According to r2SCAN, InGaMgO4 (R3m) has a computed widest gap near the Fermi level of 2.728 eV and a computed gap between filled and empty levels of 2.728 eV.

At the DD-RSH-CAM level, RbMg4P2As (P4/mmm) shows a computed widest gap near the Fermi level of 2.111 eV and a computed gap between filled and empty levels of 2.111 eV.

According to HSE06, Th2NBiO (I-4m2, No. 119) has a computed widest gap near the Fermi level of 0.828 eV and a computed gap between filled and empty levels of 0.828 eV.

According to GW (G0W0 from HSE06), the point defect Ca_Cd in NaCl-type CdS (1 in 16) (remark: doubtful) has a computed widest gap near the Fermi level of 1.218 eV and a computed gap between filled and empty levels of 1.218 eV. When undoped CdS (greenockite, P63mc) is measured, the band gap is 2.4 eV.

According to r2SCAN, MoOCl3 (P21/c, No. 14) has a computed widest gap near the Fermi level of 1.456 eV and a computed gap between filled and empty levels of 1.456 eV.

According to r2SCAN, the point defect Zn_i⁰ in Hg3ZnS4 (P-43m, No. 215) (32-atom cell) has a computed widest gap near the Fermi level of 0.686 eV and a computed gap between filled and empty levels of 0.686 eV.

According to HSE06, Sn substituting for P (site 1 of 5) in In3Ga5P8 (Amm2) (1 in 16) has a computed widest gap near the Fermi level of 0.457 eV and a computed gap between filled and empty levels of 0.000 eV.

At the LDA level, the point defect In_Ga in Sc3GaO6 (Cmc21, No. 36) (1 in 4) shows a computed widest gap near the Fermi level of 3.462 eV and a computed gap between filled and empty levels of 3.462 eV.

At the DD-r2SCANH level, the point defect S_O (site 1 of 2) in Ni2InTaO6 (R3, No. 146) (1 in 24) shows a computed widest gap near the Fermi level of 3.769 eV, a computed gap between filled and empty levels of 3.769 eV, a net spin moment of the cell of 0.000 μB and a largest spin moment on one atom of 1.731 μB.

According to HSE06, K2H2FeOF5 (C2/c) has a computed widest gap near the Fermi level of 4.936 eV, a computed gap between filled and empty levels of 4.936 eV and a largest spin moment on one atom of 4.334 μB.

According to HISS, a neutral Mg-on-Cd antisite (site 2 of 2) in Mg2CdZnO4 (Pm) (32-atom cell) has a computed widest gap near the Fermi level of 3.720 eV and a computed gap between filled and empty levels of 3.720 eV.

At the HSE06 level, the point defect Sb_As in InGaPAs (P2221, No. 17) (1 in 8) shows a computed widest gap near the Fermi level of 1.032 eV and a computed gap between filled and empty levels of 1.032 eV.

At the HSE06 level, A-La2O3 shows a computed widest gap near the Fermi level of 5.321 eV and a computed gap between filled and empty levels of 5.321 eV. Measurements on it find a band gap of 6.0 eV (indirect, approximate).

At the r2SCAN level, Br substituting for Cl in CrFCl2 (Immm) (1 in 16) shows a computed widest gap near the Fermi level of 2.237 eV and a computed gap between filled and empty levels of 2.237 eV.

According to HSE06, Re substituting for Ti in LiNbO3-type ZnTiO3 (R3c) (1 in 8) (remark: doubtful) has a computed widest gap near the Fermi level of 2.431 eV. Experiment gives undoped ZnTiO3 (R-3) a band gap of 3.1 eV.

According to HSE06, the point defect Vac_Bi⁰ in BaBiBO4 (C2/m, No. 12) (42-atom cell) has a computed widest gap near the Fermi level of 1.819 eV, a computed gap between filled and empty levels of 1.616 eV, a net spin moment of the cell of 1 μB and a largest spin moment on one atom of 0.432 μB.

At the DD-r2SCANH level, Cu2ZnSnS4 (I-4, No. 82) shows a computed widest gap near the Fermi level of 1.196 eV and a computed gap between filled and empty levels of 1.196 eV.

At the HSE06 level, the point defect Ge_Ga (site 2 of 3) in In5Ga3P4As4 (Cm, No. 8) (1 in 6) shows a computed widest gap near the Fermi level of 0.315 eV and a computed gap between filled and empty levels of 0.000 eV.

According to r2SCAN+rVV10, SnSb2Te4 (R-3m) has a computed widest gap near the Fermi level of 0.381 eV and a computed gap between filled and empty levels of 0.381 eV.

At the LC-ωPBE level, the point defect Hf_Ca in CaV2O5 (P21/m, No. 11) (1 in 4) (remark: doubtful: the cell isn't fully relaxed) shows a computed widest gap near the Fermi level of 5.215 eV, a computed gap between filled and empty levels of 5.215 eV, a net spin moment of the cell of 0.000 μB and a largest spin moment on one atom of 1.184 μB.

According to LDA, MgZnSn3O8 (Cm, No. 8) has a computed widest gap near the Fermi level of 1.769 eV and a computed gap between filled and empty levels of 1.769 eV.

According to HSE06, BaHfAs2O8 (C2/m, No. 12) has a computed widest gap near the Fermi level of 6.012 eV and a computed gap between filled and empty levels of 6.012 eV.

At the HSE06 level, a neutral Be vacancy in SrBe2PAs (I4mm) (25-atom cell) (remark: doubtful: the moment doesn't fit the electron count, so bands are partly filled on this k-mesh) shows a computed widest gap near the Fermi level of 0.951 eV, a computed gap between filled and empty levels of 0.000 eV, a net spin moment of the cell of 0.999 μB and a largest spin moment on one atom of 0.120 μB.

According to r2SCAN, In3AlSb4 (I-42m) has a computed widest gap near the Fermi level of 0.511 eV and a computed gap between filled and empty levels of 0.511 eV.

According to mTASK, RbGaSbH (P3m1, No. 156) has a computed widest gap near the Fermi level of 1.600 eV and a computed gap between filled and empty levels of 1.600 eV.

According to r2SCAN, a neutral P vacancy (site 4 of 6) in Ga4NP3 (Cm) (32-atom cell) has a computed widest gap near the Fermi level of 0.551 eV and a computed gap between filled and empty levels of 0.000 eV.

At the MS1 level, the point defect Vac_Mg⁰ in MgHgS2 (R-3m, No. 166) (28-atom cell) shows a computed widest gap near the Fermi level of 2.006 eV and a computed gap between filled and empty levels of 0.000 eV.

According to HSE06, a neutral Cu interstitial in CsNbP2O8 (C2/m) (36-atom cell) (remark: doubtful: a hybrid seldom loses a moment, so this one has probably kept a false state from its start) has a computed widest gap near the Fermi level of 3.145 eV, a computed gap between filled and empty levels of 0.000 eV, a net spin moment of the cell of 0.000 μB and a largest spin moment on one atom of 0.006 μB.

According to vdW-DF2, C substituting for N (next to 4 In and 2 Sc) in YSc3In2N6 (P2/m) (1 in 12) (remark: doubtful: the moment doesn't fit the electron count, so bands are partly filled on this k-mesh) has a computed widest gap near the Fermi level of 0.617 eV and a computed gap between filled and empty levels of 0.000 eV.

At the LDA level, the point defect Vac_As⁰ (4-fold site) in CsMg2Zn2As3 (P-4m2, No. 115) (32-atom cell) shows a computed widest gap near the Fermi level of 0.206 eV and a computed gap between filled and empty levels of 0.000 eV.

At the HSE06 level, the point defect Sr_Ba (6-fold site) in Ba3Mg2As4 (C2/m, No. 12) (1 in 12) shows a computed widest gap near the Fermi level of 0.258 eV and a computed gap between filled and empty levels of 0.258 eV.

According to HSE06, Cd2HgZnTe4 (R3m) has a computed widest gap near the Fermi level of 1.035 eV and a computed gap between filled and empty levels of 1.035 eV.